theta-Al2O3, oxygen divacancy (V_O–V_O), charge +1, spin 1/2, on the O site with 3 Al at a mean 1.83 Å and the O site with 3 Al at a mean 1.79 Å, about C1 symmetry, nucleus: Al with 5 O at 1.84 to 1.96 Å, 3.48 Å from the atom with the most spin / HSE (remark: this charge is never the stable one) / quadrupole coupling eQVzz/h of ²⁷Al: 8.53 MHz / field-gradient asymmetry η: 0.23 / net spin on the atom (in its Voronoi cell): 0.139 electrons / net s spin on the atom (in its PAW sphere): 0.007 electrons / net p spin on the atom (in its PAW sphere): 0.015 electrons / net d spin on the atom (in its PAW sphere): 0.007 electrons
wurtzite AlN [P6_3mc, hexagonal], Ca–Zr complex (Ca_Al–Zr_Al), charge -1, spin 1/2, about Cs symmetry, nucleus: Al with 4 N at 1.89 to 1.90 Å, 5.29 Å from the atom with the most spin / DD-PBE0 on HSE06 geometries / quadrupole coupling eQVzz/h of ²⁷Al: 2.06 MHz / net spin on the atom (in its Voronoi cell): 0.002 electrons